Computed values

| compound | symmetry | case | theory | remark | result | lab value |
|---|---|---|---|---|---|---|
| t-phase HfO$_2$ (P42/nmc) with 6.25% Y (cation-site basis) and 1.56% compensating O vacancies (O-site basis) | - | clamped to the polar phase's (001) plane at 0% biaxial strain, in its own lowest orientation, one quasi-random Hf30Y2O63 cell | r2SCAN+rVV10 | not checked against measurements; the tetragonal cell is distorted, and is tetragonal only on average | shortest axis of the pseudocubic unit cell 5.034 Å; median of the three pseudocubic lattice parameters 5.081 Å; long-axis lattice parameter of the pseudocubic cell 5.245 Å | - |
| CH$_3$N(CH$_2$)CH$_2$ on Al/Sc-terminated Al$_3$Sc(111) | - | - | r2SCAN+rVV10//rev-vdW-DF2 | the same calculation in rev-vdW-DF2 missed its lab check | reaction energy to form it from the gases CH$_4$, NH$_3$ and H$_2$ 2.67 eV | - |
| amorphous InGaZnO4 | - | O atom (bonded to 1 In, 1 Ga and 1 Zn at 1.79 to 2.09 Å), defect-free, quenched sample 1 | r2SCAN with semicore states | such values missed their lab check; a learned potential made the glass | ¹⁷O quadrupole coupling C_Q (eQV_zz/h) 4.95 MHz | - |
| otherwise H-covered Si(001)-2×1 with unrebonded SB steps | - | reaction BH3(g) → BH2* + H* (dissociative adsorption) at two neighbouring atoms of a step's edge (bare Si and bare Si), 4.73 nm² cell | r2SCAN+rVV10 | - | ΔZPE_ads before reaction 0.07 eV; difference in zero-point energy between the product and the separated reactants (product minus reactants) 0.07 eV | - |
| pristine Co(0001) | - | reaction Ru(EtCp)2 → C14H17Ru* + H* (by C-H scission; Ru(EtCp)2 = bis(ethylcyclopentadienyl)ruthenium) at a full inhibitor layer of acetic acid (bound by AcOH → C2H3O2* + ½ H2; 6.8 per nm²), 1.47 nm² cell, gas at 10 Pa | transition-state theory on r2SCAN+rVV10 | not checked against measurements; an unconfirmed saddle; the inhibitors move aside, over an unknown barrier; with estimated vibrations | Arrhenius activation energy referenced to the adsorbed state at 250 °C 1.84 eV; log10 of the frequency factor for reaction of the adsorbed molecule in s⁻¹ at 250 °C 13.1; log10 of the rate constant from the adsorbed state in s⁻¹ at 250 °C -4.6; decadic logarithm of the reverse reaction rate constant, k in s⁻¹, at 250 °C 8.8; log10 γ (γ = reaction probability per collision) at 250 °C -19.1 | - |
| cobalt on Al sites in the CoAl(110) / Si-terminated 3C-SiC(111) coincidence interface | - | substituting on the most compressed Al site, one antisite atom per 0.90 nm², matched at 8:11 surface cells, rotated by 12.4°, SiC strained by 3.1% and -3.3% | r2SCAN meta-GGA | not checked against measurements; an idealized interface, with no sites tried inside the SiC; the host has moments that may be an artifact; the interface was relaxed in a higher electronic state | E$_{seg}$ vs. substitutional solute in bulk CoAl (E$_{seg}$ < 0: segregation favored) -0.34 eV | - |
| TaAl$_3$(211) | No. 139 | outer planes as cut: Al/Al/Al/Ta at depths of 0.0/0.4/0.8/1.3 Å, axes: 3.8 × 3.8 × 8.6 Å | optB88-vdW//rev-vdW-DF2 | not checked against measurements | work function Φ 4.35 eV | TaAl3 (phase not stated): work function = 3 eV (1500 K, approximate) |
| isolated neutral F–Sc atom pair | - | lowest electronic state found, spin-unrestricted | scalar-relativistic r2SCAN | - | expectation value of the S² operator with the atoms 1.5 Å apart 0.00 | - |
| Si-Sn bond breaking by F⁻(aq) in SiGeSn modeled as a SiH$_3$-SnH$_3$ cluster | - | 3 further explicit waters, etchant at 1 mol/L, associative path | PBE0-D3(BJ)/SMD//B3LYP-D4 | this method missed its lab check; no saddle was found, so a constrained structure stands in for it | Gibbs energy of the Si–Sn cleavage transition state (TS2) at 25 °C measured from the reactants at infinite separation 48.3 kJ/mol; Gibbs free energy of TS3 (Si-O bond formation) relative to the separated reactants at 25 °C 39.7 kJ/mol | - |
| AlCu$_3$ | No. 59 | copper self-interstitial, in an open site, not as a dumbbell, lowest such form found, with the a axis shorter than b | PBEsol + dilute-defect thermodynamics with r2SCAN vibrations | not checked against measurements | base-10 logarithm of the equilibrium number of defects per lattice site at 400 °C in the stoichiometric compound -20.0; log10 of the equilibrium defect concentration per lattice site at 400 °C with 0.2 at.% excess Al -20.1; log10 of the equilibrium defect concentration per lattice site at 400 °C with 0.2 at.% excess Cu -19.8 | - |
| beta-Si3N4 | P63/m | C on N's site next to P on Si's site, charge -1, spin 1/2, on the N site with 3 Si at a mean 1.74 Å, about Cs symmetry, nucleus: P with 1 C at 1.71 Å and 3 N at 1.73 to 1.82 Å, part of the defect and with the most spin | r2SCAN on HSE06 geometries | this charge is never the stable one; the isotropic part lacks core polarization | isotropic ³¹P hyperfine coupling constant 2903 MHz; ³¹P anisotropic hyperfine coupling constant b (A∥ = a + 2b) 112 MHz | - |
| c-Ge (Fd-3m) containing 1.4×10²¹ Sb atoms per cm³ on lattice sites (3.12 at.%) | - | periodic array of neutral dopants, at the undoped r2SCAN lattice, no spin-orbit coupling, conduction band edge taken at L | r2SCAN meta-GGA | not checked against measurements | undoped-host Γ-valley offset E$_Γ$ − E$_c$ -0.062 eV; conduction valley shift (E$_Γ$ − E$_c$)_doped − (E$_Γ$ − E$_c$)_undoped 0.033 eV; height of the valley at 0.81 of the Γ-to-X distance above the bottom of the conduction band in the pure host 0.346 eV; doping-induced shift of the conduction band valley at 0.81 of the way from Γ to X relative to the band edge -0.034 eV | - |